Task: estimate the DFT-LDA result for the AgP3O8 (110) surface (C2/m, No. 12) (4.1 Å film) (remark: doubtful: it includes the strain energy of another functional's geometry).
Answer: surface energy 0.39 J/m²

Task: estimate the GGA-PBEsol result for the MoWNb2C4 (11-20) surface (P3m1, No. 156) (5.9 Å film).
Answer: surface energy 3.28 J/m²

Q: What does HSE give for the (110) surface of NbRuCu (I4mm) (6.8 Å film) (remark: doubtful: it includes the strain energy of another functional's geometry)?
A: The surface energy is 2.30 J/m².

Q: What does GGA-PBEsol give for the La3NTeSe (110) surface (P2_1/m, No. 11) (11.4 Å film)?
A: The surface energy is 0.74 J/m².

Task: estimate the PET-OMat-S (machine-learned potential) result for the Al2Ni2Ru3Ti3 (010) surface (Amm2, No. 38) (8.3 Å film).
Answer: surface energy 2.05 J/m²

Task: estimate the GGA-PBEsol result for the (110) surface of HgTl (Pm-3m) (10.6 Å film).
Answer: surface energy 0.31 J/m²

Q: What does HSE12+SOC give for the RhIrGe4 (110) surface (I4_1/amd, No. 141) (4.2 Å film) (remark: doubtful: it includes the strain energy of another functional's geometry)?
A: The surface energy is 1.08 J/m².

Q: What does SG4 give for the copper germanium sulfide (010) surface (Imm2, No. 44) (11.0 Å film) (remark: doubtful: it includes the strain energy of another functional's geometry)?
A: The surface energy is 0.31 J/m².